First-principles data

a near-interfacial V_O center in the SiO₂ (amorphous)/β-Ga₂O₃(2̄01) stack (3.0 Å from interface 1 in a-SiO₂, coordinated by 2 Si) was studied in HISS (remark: one site in one model; shallow levels aren't counted), where its stable charge state at E_F = VBM of β-Ga₂O₃ equals 2 e and its thermodynamically stable charge state with Fermi level at the conduction band edge of β-Ga₂O₃ equals 0.00 e.